Calculated properties

[r2SCAN] tetragonal Mg₄Pd₅Cu (P4/mmm), substitutional platinum impurity at the palladium site (next to 4 Cu, 4 Mg and 6 Pd), 1 in 20: energy of substitution = -0.22 eV
[r2SCAN+rVV10] Ag2HgSnS2Se2 (C2), Cl substituting for Se, 1 in 8 (remark: doubtful: it includes the strain energy of another functional's geometry): energy of substitution = -0.03 eV
[r2SCAN+SOC] triclinic ordered InP₀.₆₂₅Sb₀.₃₇₅ (P1), substitutional tellurium impurity at the antimony site (site 1 of 3), 1 in 6 (remark: doubtful: it includes the strain energy of another functional's geometry): energy of substitution = 0.10 eV
[PBEsol] orthorhombic CrFe₂AlB₄ (Pmmm), substitutional zinc impurity at the aluminum site, 1 in 4: energy of substitution = 0.59 eV
[optB88-vdW] Cu2HfSe3 (P-1), Cl substituting for Se (next to 3 Cu and 3 Hf), 1 in 12 (remark: doubtful: it includes the strain energy of another functional's geometry): energy of substitution = 0.47 eV
[OFR2] tetragonal YC₂ (I4/mmm), substitutional boron impurity at the carbon site, 1 in 16 (remark: doubtful: it includes the strain energy of another functional's geometry): energy of substitution = 0.46 eV
[optB88-vdW] InSnSb (P3m1), Mg substituting for In, 1 in 9 (remark: doubtful: it includes the strain energy of another functional's geometry): energy of substitution = -0.25 eV
[PBEsol] IrGa4Al (I4/mcm), Si substituting for Ga, 1 in 16: energy of substitution = -0.11 eV
[PBEsol] orthorhombic ordered Sn₀.₃Ge₀.₄Si₀.₃ (Imm2), substitutional boron impurity at the tin site (site 2 of 3), 1 in 9: energy of substitution = 0.56 eV
[r2SCAN+D3(BJ)] trigonal Mg₂Cd₂S₃Se (P3m1), substitutional mercury impurity at the cadmium site (next to 1 S and 3 Se), 1 in 8: energy of substitution = 1.09 eV
[PBEsol] trigonal NbS (P3̄m1), substitutional indium impurity at the niobium site, 1 in 18: energy of substitution = 3.19 eV
[HSE06] triclinic PbSn₂ZnS₄ (P1), substitutional copper impurity at the zinc site, 1 in 4 (remark: doubtful: it includes the strain energy of another functional's geometry): energy of substitution = 1.82 eV
[r2SCAN] beta′-MoO3 (P21/c), Ru substituting for Mo (site 2 of 2), 1 in 8: energy of substitution = 5.72 eV
[r2SCAN] SnMoSe₄, substitutional bromine impurity at the selenium site (next to 2 Mo and 1 Sn) in a sheet, 1 in 24: energy of substitution = -0.65 eV
[PBEsol] rhombohedral PdAu (R3̄m), substitutional copper impurity at the gold site, 1 in 16 (remark: doubtful): energy of substitution = -0.10 eV
[r2SCAN] orthorhombic Ti₂Zn₅Sn (Pbam), substitutional molybdenum impurity at the titanium site, 1 in 8: energy of substitution = 0.98 eV
[HSE06] Heusler HfNi₂Al (Fm3̄m), substitutional zirconium impurity at the hafnium site, 1 in 8: energy of substitution = 0.05 eV
[HSE06] Sc4CuTe (P21/m), I substituting for Te, 1 in 4: energy of substitution = 1.45 eV
[PET-MAD-S 1.6 (machine-learned potential)] tetragonal Mg₂TiIr₅B₂ (P4/mbm), substitutional tantalum impurity at the titanium site, 1 in 4: energy of substitution = 0.64 eV
[r2SCAN+SOC] CaZr2TeO8 (Cmmm), Ba substituting for Ca, 1 in 4: energy of substitution = 2.44 eV
[LDA] rhombohedral Ga₄Al₃P₇ (R3), substitutional oxygen impurity at the phosphorus site (site 3 of 3), 1 in 21 (remark: doubtful: it includes the strain energy of another functional's geometry): energy of substitution = -0.78 eV
[PBEsol] tetragonal Fe₃Co₅ (P4mm), substitutional nickel impurity at the cobalt site (site 1 of 5), 1 in 20: energy of substitution = 0.12 eV
[PET-MAD-S 1.6 (machine-learned potential)] tetragonal La₈GeSe₇ (I4/mmm), substitutional phosphorus impurity at the selenium site (site 2 of 2), 1 in 14: energy of substitution = 0.64 eV
[PBEsol] tetragonal Ag₈As (I4/mmm), substitutional platinum impurity at the silver site (next to 11 Ag and 1 As), 1 in 24: energy of substitution = -0.15 eV